Computed values

Mo3WN2 (Pmm2), +2% uniaxial strain along [001], other dimensions held by LDA → N(E) within ~0.2 eV of EF 0.391 states/eV per atom
IrAuIn₂ (No. 47) by r²SCAN+SOC → N(E) within ~0.2 eV of EF 0.368 states/eV per atom, average vF 7.464 10⁵ m/s
HfTiMnRh (No. 99) by MS-PBEl → N(E) within ~0.2 eV of EF 0.233 states/eV per atom, average vF 3.937 10⁵ m/s
Sr2VWO6 (Fm-3m) by vdW-DF-cx (remark: not the ground state) → N(E) within ~0.2 eV of EF 0.398 states/eV per atom, spin polarization P close to the Fermi level 30.24 %, largest on-site spin moment 0.758 μ_B
TiIr₇ (No. 225), biaxial ε∥ = +1%, (001) plane by HSE06 → N(E) within ~0.2 eV of EF 0.690 states/eV per atom, E_strain 5.648 meV per atom, ⟨σ∥⟩ (tension positive) 6.369 GPa
V₃Ta₅ (No. 123) by PBEsol → N(E) within ~0.2 eV of EF 1.562 states/eV per atom, G_VRH 50.75 GPa, Hill Young's modulus EH 140.5 GPa, C11 280.5 GPa, C12 160.0 GPa, C13 161.4 GPa
VSn2S2Se4 (P3m1) by rev-vdW-DF2 → N(E) within ~0.2 eV of EF 0.502 states/eV per atom, spin polarization P close to the Fermi level 72.41 %, largest on-site spin moment 1.415 μ_B
TiNbSi₃C₅ (No. 156) by MS2 → N(E) within ~0.2 eV of EF 0.393 states/eV per atom
LaPtZnAl₂ (No. 107) by HSE06 → N(E) within ~0.2 eV of EF 0.487 states/eV per atom
BaGeSb (P-6m2) by r²SCAN (remark: doubtful) → N(E) within ~0.2 eV of EF 0.440 states/eV per atom, average vF 6.612 10⁵ m/s
HfZrO (No. 156), applied [0001]–[11̄00] shear of +3.6% by r²SCAN+D3(BJ) → N(E) within ~0.2 eV of EF 0.248 states/eV per atom, average vF 6.179 10⁵ m/s, Drude plasma energy ħω_p averaged over directions 4.269 eV, ⟨ρλ⟩ (orientational average) 18.22 10⁻¹⁶ Ω m², E_strain 7.174 meV per atom, σ_shear 4.051 GPa
HfVW₂ (No. 216), cell parameters taken from NbVW₂ by HSE06 → N(E) within ~0.2 eV of EF 0.948 states/eV per atom, average vF 5.924 10⁵ m/s
MgRh₂NiC (No. 123) by LDA → N(E) within ~0.2 eV of EF 0.244 states/eV per atom
D019 AlZr₃ by LDA → N(E) within ~0.2 eV of EF 0.880 states/eV per atom
MoPd₄ (No. 166) by PBEsol+SOC → N(E) within ~0.2 eV of EF 1.307 states/eV per atom
Y₄Ru₃Pd (No. 123) by HSE06 → N(E) within ~0.2 eV of EF 0.460 states/eV per atom, G_VRH 51.24 GPa, Hill Young's modulus EH 133.7 GPa, C11 180.1 GPa, C12 95.00 GPa, C13 67.33 GPa